DFT results

Compound  Case  Method  Remark  Result
5-layer stack of H-MoTe2 in AbA CaC BcB CaC AbA stacking  stacking notation starts at the bottom, capitals mark anions  rev-vdW-DF2 with spin-orbit coupling  not checked against measurements  conduction band edge E<sub>c</sub> at 0.63 of the Γ–K distance from the zone center, relative to the vacuum level on the upper side -4.222 eV; layer-resolved CBM weight (layer 1, numbered bottom to top) 6 %; layer-resolved CBM weight (layer 2, numbered bottom to top) 23 %; layer-resolved CBM weight (layer 3, numbered bottom to top) 43 %; layer-resolved CBM weight (layer 4, numbered bottom to top) 23 %; layer-resolved CBM weight (layer 5, numbered bottom to top) 6 %
a 5-layer stack of MoSe2 in AbA BcB AbA CaC AbA stacking  sites lettered from the bottom, anions in capitals  r²SCAN+rVV10  not checked against measurements  conduction band edge E<sub>c</sub> at 0.56 of the Γ–K distance from the zone center, relative to the vacuum level on the upper side -4.134 eV; layer-resolved CBM weight (layer 1, numbered bottom to top) 4 %; layer-resolved CBM weight (layer 2, numbered bottom to top) 13 %; layer-resolved CBM weight (layer 3, numbered bottom to top) 31 %; layer-resolved CBM weight (layer 4, numbered bottom to top) 40 %; layer-resolved CBM weight (layer 5, numbered bottom to top) 13 %